DFT results

When Sc<sub>6</sub>TaSbO<sub>2</sub> in Fm-3m (in the Sc<sub>6</sub>TaNbO<sub>2</sub> lattice) is calculated with HSE06, the calculated band gap is 0.00 eV. We ran CAM-B3LYP on Sn<sub>2</sub>TiS<sub>2</sub>Se<sub>4</sub> in P-3m1 ((0001) in-plane biaxial strain of +1.5%) and found that its calculated band gap is 3.34 eV. When Mg<sub>3</sub>Pb<sub>4</sub>S<sub>7</sub> in R-3m ([0001] axis strained uniaxially by +2.25%) is calculated with r2SCAN+SOC, the calculated band gap is 0.00 eV. We ran r2SCAN+SOC on TiB<sub>3</sub>N<sub>4</sub> in Pm and found that its calculated band gap is 0.00 eV. When GaAl<sub>4</sub>AsSb<sub>4</sub> in R3m is calculated with r2SCANh, the calculated band gap is 0.53 eV. When B<sub>3</sub>N<sub>2</sub>P in Imm2 (under biaxial strain of +3.6% in the (100) plane, other dimensions fixed) is calculated with HSE06, the calculated band gap is 1.30 eV. When Ag2CdSiSe3Te in Cm is calculated with HSE06, the calculated band gap is 1.18 eV. When AgGaC<sub>4</sub>P<sub>2</sub>N<sub>2</sub> in Cmm2 is calculated with DD-PBE0, the calculated band gap is 5.91 eV. When cubic CsHgCl3 in Pm-3m is calculated with MGGAC, the calculated band gap is 0.79 eV. When LiPt2Au9 in P-3m1 is calculated with r2SCAN, the calculated band gap is 0.00 eV. When TaHf2W3 in P4/mmm is calculated with PBEsol, the calculated band gap is 0.00 eV. We ran LDA on CdCN2 in R-3m (-1% biaxial strain in the (0001) plane) and found that its calculated band gap is 2.17 eV.